Simulation summary

r2SCAN's bands fitted to HSE06's (with spin-orbit coupling) gives ordered Cd0.2Zn0.8Se [No. 82] (temperature: 900, bands: hse06, carriers: electrons, doping: 19) a HSE06+SOC band gap of the bands used of 2.10 eV. the Boltzmann equation for a metal (on r2SCAN's electron-phonon coupling, with PBEsol's spin-orbit correction) predicts that LuPd3 [Pm-3m] has an electron mean free path λ at 300 K (r2SCAN, with any SOC correction) of 19.3 nm, a phonon-limited electrical resistivity at 300 K (r2SCAN, including any spin-orbit correction) of 9.51 μΩ cm, a ρ(300 K) for 8 nm × 8 nm wire (r2SCAN, SOC-corrected where applicable) of 20.9 μΩ cm, a Drude relaxation time at 300 K (r2SCAN, with any spin-orbit correction) of 22.3 fs, a maximum-to-minimum directional resistivity ratio from r2SCAN with any spin-orbit coupling correction of 1.00 and a lowest principal value of ρ_e-ph at 300 K from r2SCAN with any correction for spin-orbit interaction of 9.51 μΩ cm. LDA gives Cr2B3 [Cmcm] a ΔE_f of -0.49 eV per atom. r2SCAN, from the optical spectrum predicts that Pr2SbO2 [No. 139] has an intraband plasma frequency of 4.21 eV. HSE06 predicts that SnGaAgSe4 [No. 82] has a calculated direct gap E_g^dir of 1.83 eV. r2SCAN+rVV10 gives the (0001) surface of Ga2Se3 (gallium(III) selenide) [No. 166] a work function of 6.10 eV. r²SCAN gives the (010) surface of Ca2Al2O5 [Ima2] a surface energy per unit area of 1.62 J/m2. r2SCAN+U predicts that V2Cu2CaO8 [No. 2] has a shear modulus of elasticity of 34 GPa and a modulus of elasticity of 88 GPa.